Compound; Case; Method; Remark; Result
the reaction HCOOH* → CHOH* + O* on Ir(211) precovered with 1.6 acac per nm²; 1.82 nm² cell, acac: acetylacetonate; harmonic transition-state theory on r2SCAN+rVV10//rev-vdW-DF2; "the same calculation in rev-vdW-DF2 missed its lab check on clean surfaces' barriers; the layer has a lower arrangement that the search missed; counts from the reactant's rearranged layer; the top may be too high, as its layer is in a higher form than the reactant's; the search may have missed a lower arrangement of the layer; any barrier to entering the layer is left out"; log10 of the reaction probability per collision from the gas (300 °C, if the layer doesn't block it) -1.2
SiH2Cl2* → SiHCl2* + H* over Si-terminated NbSi2(10-12) in the presence of 7.8 CH3 per nm²; 1.53 nm² cell; harmonic transition-state theory on optB88-vdW//rev-vdW-DF2; "the same calculation in rev-vdW-DF2 missed its lab check on clean surfaces' barriers; the surface itself rearranges; the layer rearranges into a higher form than its reference, and a lower one may exist; may include a further rebuilding of the surface; the barrier may be far too high, as the top wasn't joined to the reactant; any barrier to entering the layer is left out; no saddle, as the path falls straight to the products"; log10 of the reaction probability per collision from the gas (300 °C, if the layer doesn't block it) -9.8
the reaction Rh(acac)3* → Rh(acac)2* + acac* on Rh(211) precovered with 0.6 CH3 per nm²; 1.78 nm² cell, acac: acetylacetonate; harmonic transition-state theory on r2SCAN+rVV10//rev-vdW-DF2; "the same calculation in rev-vdW-DF2 missed its lab check on clean surfaces' barriers; the energy of spin polarization is rev-vdW-DF2's; any barrier to entering the layer is left out; DFT didn't follow the whole path; the slab's lower magnetic state isn't used; may be too fast, as any rise to the separated fragments isn't counted"; log10 of the reaction probability per collision from the gas (300 °C, if the layer doesn't block it) 0.0
elementary step AlH(CH3)2* → Al(CH3)2* + H* on Al3Sc(111) (Al/Sc termination, Sc precoverage 10.3 nm⁻²); 1.16 nm² cell; harmonic transition-state theory on optB88-vdW//rev-vdW-DF2; the same calculation in rev-vdW-DF2 missed its lab check on clean surfaces' barriers; log10 of the reaction probability per collision from the gas (300 °C) 0.0